First-principles data

compound  case  functional  remark  mean cation Bader charge in cation layer 1 (counted from the surface, mean of both faces) [e]
unsupported 2-cation-layer (010) slab cleaved from ferroelectric o-HfO2 (Pca21)  top and bottom surfaces each with 2 adsorbed H2O per 26 Å² cell, polar direction c  r2SCAN+rVV10  not checked against measurements  2.66